Simulation summary

O-to-O hopping of germanium across Si⁴⁺ in glassy SiO₂ (model A, around site 79, ∠SiOSi = 137° and 138°) by HSE06 (VASP, on relaxed structures, arrangements: 3, fock grid: Normal, test path: True) => migration energy barrier 1.35 eV
oxygen jump along the NH-Ge-CH₂ linkage in model B of amorphous SiO₂ strained by -2.1% (germanium in place of Si⁴⁺, NH and CH₂ each in place of oxygen, around site 1, Si-O-Si bond angles of 117° and 130°) by r²SCAN (VASP, relaxed, arrangements: 3, force limit: 0.015, test path: True) => migration energy barrier 2.42 eV
O–Si(IV)–O hop of copper in the +1 charge state around site 70 in model B of amorphous SiO₂ (∠Si–O–Si = 132° and 141°) by r²SCAN (VASP, relaxed, arrangements: 3, cutoff ev: 520, force limit: 0.025, test path: True) => migration energy barrier 0 eV
B hopping along Si³⁺-O-Si³⁺ at a Si(110)/SiO2 interface, model E (across 21: Si-O-Si 139°) with charge +1 by HSE06 (CP2K, on relaxed structures, cutoff ry: 1600, mesh: 1, test path: True) => migration energy barrier 1.57 eV